Mg₂NiAg(110) slab in Fm3̄m, No. 225, 4.5 Å film
functional: HSE06
work function Φ: 3.51 eV

Ta₄FeRh(101) slab in P4/mcc, No. 124, 7.8 Å film
functional: HSE06
work function Φ: 4.30 eV

Y2Al3Si2 in C2/m, (001) surface, 12.9 Å film
functional: LDA
work function Φ: 3.63 eV

MgZrNi₂, (110) film, about 9 Å thick, with In for the outermost Mg
functional: PBEsol
work function Φ: 4.01 eV

Ta₂WMn(110) slab in Fm3̄m, No. 225, 6.6 Å film
functional: LDA
work function Φ: 4.58 eV

BaAg₂In₂(100) slab in P4/nmm, No. 129, 4.8 Å film
functional: r2SCAN
remark: doubtful: the cells may differ in a second way, such as a distortion that only some of them made, so their differences needn't come from the stated change
work function Φ: 3.49 eV

Zr₃Pt₂AuAl₃(101̄0) slab in P6̄2m, No. 189, 5.9 Å film
functional: r²SCAN+SOC
work function Φ: 3.57 eV

Hf₅Te₄(101) slab in I4/m, No. 87, 10.5 Å film
functional: SOGGA
work function Φ: 3.65 eV

BaLa3 in P4/mmm, (110) surface, 10.5 Å film
functional: HSE06
work function Φ: 2.42 eV

NbTi₂C₃(112̄0) slab in P3̄m1, No. 164, 9.2 Å film
functional: r²SCAN+SOC
work function Φ: 3.83 eV

Ta8W in I4/mmm, (100) surface, 9.8 Å film
functional: HSE06
work function Φ: 3.80 eV

Fe₃Pt₄Ni₂(100) slab in C2/m, No. 12, 11.8 Å film
functional: AM05
work function Φ: 4.22 eV

VNi₅, (110) film, about 9 Å thick ({311} on the underlying cubic axes)
functional: PBEsol
work function Φ: 4.91 eV

Hf2NbGa, (110) film, about 7 Å thick
functional: r2SCAN
work function Φ: 4.47 eV

HfTa₄Si₃(100) slab in I4/mcm, No. 140, 10.0 Å film
functional: PBEsol
work function Φ: 4.62 eV

Sr₂AlO₄(001) slab in I4/mmm, No. 139, 12.4 Å film
functional: HSE06
work function Φ: 4.67 eV

LaAgInGa in F-43m, (110) surface, 12.6 Å film
functional: WC
work function Φ: 3.59 eV

Zr₄ZnGa(101) slab in P4/mcc, No. 124, 6.1 Å film
functional: r2SCAN
work function Φ: 3.62 eV

Rb2TcBr2I4 in C2/m, (001) surface, 6.3 Å film
functional: r2SCAN
remark: doubtful: a label or description may not fit the structure that was computed
work function Φ: 5.34 eV

TaWMo(110) slab in I4mm, No. 107, 13.5 Å film
functional: WC
work function Φ: 4.67 eV

WNi3 in P63/mmc, (0001) surface, 8.4 Å film
functional: MS-B86bl
work function Φ: 5.06 eV

ScGeTe(100) slab in P4/nmm, No. 129, 17.2 Å film
functional: r²SCAN+SOC
work function Φ: 4.54 eV

Ti₄C₃O(112̄0) slab in R3̄m, No. 166, 4.6 Å film
functional: MS0
work function Φ: 3.61 eV

HfZr2NbN4 in R3m, (11-20) surface, 7.9 Å film
functional: HSE06
work function Φ: 3.11 eV